First-principles data

Hf3SiO8 in I-42m | r2SCAN meta-GGA | high-frequency dielectric constant: 4.35 | ionic permittivity: 15.4 | optical refractive index: 2.09 | birefringence magnitude: 0.061 | sub-bandgap reflectance: 0.124 | electronic polarizability: 16.0 Å³ per formula unit
Ti4Sr2O9F2 in C2/m | HSE06 hybrid DFT | high-frequency dielectric constant: 4.20 | optical refractive index: 2.05 | birefringence magnitude: 0.080 | sub-bandgap reflectance: 0.119 | electronic polarizability: 25.8 Å³ per formula unit